{"formula": "CH2C_ad on N-term. ε-TaN(10-11)", "xc": "rev-vdW-DF2", "remark": "this method missed its lab check", "formation energy (against CH4(g) and H2(g)) [eV]": 1.38}